First-principles data

ZrTe2 (P-3m1), +3% biaxial strain in the (0001) plane
functional: rev-vdW-DF2
near-Fermi-level density of states (DOS, window half-width ≈ 0.2 eV): 0.288 states/eV per atom
Fermi velocity averaged over the Fermi surface: 4.378 10⁵ m/s

Pt3PdGeSi3 (Pm)
functional: PBE
near-Fermi-level density of states (DOS, window half-width ≈ 0.2 eV): 0.234 states/eV per atom